formula & case & functional & remark & result \\
\hline
amorphous In-Ga-O with In:Ga = 2:1 & In atom (bonded to 6 O; 3.23 Å from the defect) at an O vacancy holding one H (charge +1; as H on metal; the missing O was bonded to 2 In and 1 Ga; nearest metals Ga at 1.9 Å, In at 2.1 Å, In at 2.4 Å, Ga at 3.0 Å and In at 3.1 Å) & DFT (r2SCAN) & not checked against measurements; a learned potential made the glass; without the cell's charged background, about 0.2 eV higher per unit of positive charge; with the core hole its sign may differ & In 1s binding energy shift in the initial-state approximation, relative to the In mean in the pristine film 0.03 eV; initial-state In 1s core-level binding energy shift relative to the same atom in the defect-free structure 0.03 eV \\
elementary step Si$_{2}$H$_{6}$* ⟶ SiH$_{3}$SiH$_{2}$* + H* on a Rh(111) surface precovered with hexafluoroacetylacetonate at 1.3 nm⁻² & 1.57 nm² cell, hfac: hexafluoroacetylacetonate & r²SCAN+rVV10//rev-vdW-DF2 & not checked against measurements; it may split as it lands; the slab's lower magnetic state isn't used & reaction energy with each species adsorbed separately -3.44 eV \\
pristine ruthenium (0001) surface & one impact of a neutral 35 eV Ar atom, normal incidence, impact parameters 0.77 Å to top-layer Ru and 1.30 Å to Ru at depth 2.0 Å, slab at 0 K, depth measured from the topmost host atom, positive inward & r²SCAN molecular dynamics & one trajectory, not a mean & lattice kinetic energy of the slab at time 29.5 fs 11.86 eV; lattice kinetic energy of the slab at time 38.6 fs 12.12 eV; lattice kinetic energy of the slab at time 56.1 fs 12.09 eV; lattice kinetic energy of the slab at time 64 fs 10.88 eV; lattice kinetic energy of the slab at time 71.7 fs 8.59 eV; lattice kinetic energy of the slab at time 87.1 fs 8.06 eV \\
hafnon (hafnium(IV) silicate) & antimony replacing hafnium, charge 0, spin 1/2, about D2d symmetry, nucleus: Hf with 8 O at 2.11 to 2.26 Å, 6.59 Å from the atom with the most spin, mean of 4 alike & r²SCAN on HSE06 geometries & this charge is never the stable one & ∫(ρ↑ − ρ↓) dV over the atom's Voronoi cell 0.001 electrons \\
Si transport along the Σ5 (001) twist grain boundary in fcc Ir & - & DFT (r2SCAN) & this method missed its lab check & Arrhenius activation energy for diffusion along [310], including any point-defect formation term 2.15 eV; Arrhenius activation energy for diffusion along [-130], including any point-defect formation term 2.15 eV \\
CH$_{3}$NH* → CH$_{3}$N* + H* on the Al-terminated NiAl(100) surface & - & harmonic transition-state theory on rev-vdW-DF2 & this method missed its lab check on barriers & log10(k$_{1}$/s⁻¹), forward step, T = 200 °C 3.1; log10(k$_{1}$/s⁻¹), forward step, T = 300 °C 4.9; log10(k$_{1}$/s⁻¹), forward step, T = 400 °C 6.2; log10(k$_{rev}$/s⁻¹) at 300 °C, per site at unit coverages 5.6 \\
Ga$_{2}$O$_{3}$ with an amorphous structure & O atom (neighbours Ga at 1.85 Å (which has 4 O), Ga at 1.94 Å (5 O), Ga at 2.05 Å (5 O); 2.5 Å from the defect) at an O vacancy (charge +2; the missing O was bonded to 3 Ga; nearest metals Ga at 2.2 Å, Ga at 2.5 Å, Ga at 2.5 Å, Ga at 3.0 Å and Ga at 3.6 Å) & HSE06 on r²SCAN geometries & such values missed their lab check; a learned potential made the glass & ¹⁷O C_Q -5.74 MHz; electric field gradient asymmetry parameter 0.87 \\
aluminium nitride (AlN) & interstitial nitrogen, total magnetic moment 1 μB for q = 0 and 0 μB for q = -1 & HSE06 + one-dimensional multiphonon theory & other routes probably dominate; such values missed their lab check badly, and real capture can be far faster & σ$_{p}$ (direct multiphonon, 300 K, q = -1) 9.7e-20 cm²; σ$_{p}$ (direct multiphonon, 150 K, q = -1) 1.2e-19 cm²; σ$_{p}$ (direct multiphonon, 450 K, q = -1) 1.4e-19 cm²; hole capture coefficient C$_{p}$ at 300 K by direct multiphonon capture, initial charge state -1 9e-13 cm³/s; E$_{a}$ of the hole-capture cross-section σ$_{p}$(T) around 300 K (initial charge state q = -1) 0.01 eV \\